First-principles data

ZrO2:Lu (Pca2₁, 6.25% cation-site substitution, 1.56% of O sites vacant for charge balance), (111) film with ε_xx = ε_yy = +2% in the film plane, one Zr30Lu2O63 SQS supercell, homogeneous reversal via space group Pbcm, O atoms traversing the cation planes by HSE06 on r2SCAN+rVV10 geometries → computed band gap E_g (at the transition state) 4.6 eV